Calculated properties

When YLuCr2O8 (space group I-4m2) (spins alternating (001) planes) is calculated with HSE06, the largest local spin magnetic moment μ_spin is 0.994 μB.

We ran LDA on GaSe (gallium selenide) (space group I4/mmm) and found that its E_f is -0.42 eV per atom. In experiments on GaSe (phase not stated), the formation enthalpy is -145 kJ/mol (single crystal, 298.15 K, combustion and synthesis calorimetry).

We ran MACE-MPA-0 (machine-learned potential) on LaLuSbBi (space group R3m) and found that its average volume per atom is 32.5 Å3/atom.

When SrCuSeF (space group P4/nmm) is calculated with HSE06, the CBM effective mass is 0.28 m_e.

When Ga8NAs4Sb3 (space group R3m) is calculated with vdW-DF3-opt2 (remark: doubtful: it includes the strain energy of another functional's geometry), the E_f is -0.10 eV per atom.

We ran HSE06 on Cs2AlInC4O12 (space group P-1) (remark: doubtful: two programs disagree under PBEsol) and found that its hole effective mass (harmonic mean over directions) is 4.971 m_e.

When PbS2 (lead sulfide) (space group P6_3mc) is calculated with QSGW, the calculated minimum direct band gap is 1.123 eV.

When intermetallic MnNi5Ga4 (space group P4/mmm) is calculated with optB86b-vdW, the total magnetic moment per atom is 0.41 μ_B/atom.

We ran PET-OMat-S (machine-learned potential) on Ta3Zr2CN4 (space group P3m1) and found that its K_0 is 263 GPa.

We ran optPBE-vdW on intermetallic AgZrPd2 (space group P6_3/mmc) and found that its K_0 is 133 GPa.

We ran PBEsol on intermetallic YCo (space group Cmcm) (-1% [100] uniaxial strain) and found that its average volume per atom is 19.2 Å3/atom.

We ran rVV10 on GeI3F (space group Pnma) (P = 4.5 GPa) and found that its CBM effective mass is 0.48 m_e.

We ran HSE06 on Sr3RuO6 (strontium ruthenium oxide) (space group C2/m) (-1% [100] uniaxial strain) and found that its largest local spin magnetic moment μ_spin is 1.448 μB.

When intermetallic Zr3Ga3Al2 (space group Pmmm) is calculated with HSE06, the min. optical phonon freq. at Γ (imag. as negative) is 96.12 1/cm.

We ran PBEsol on Al6MoO12 (aluminum molybdenum oxide) (space group R-3) and found that its C33 is 355.7 GPa, its C44 is 143.0 GPa, its Poisson's ratio from the Hill-averaged bulk and shear moduli is 0.280, its longitudinal wave speed c_L in a polycrystal is 9.394 km/s, its S-wave velocity of the polycrystalline material is 5.197 km/s and its Debye temperature from elastic constants is 827.0 K.

We ran mTASK on MgMnTeO6 (space group P312) (P = 4 GPa) (remark: not the ground state) and found that its largest local spin magnetic moment μ_spin is 3.086 μB.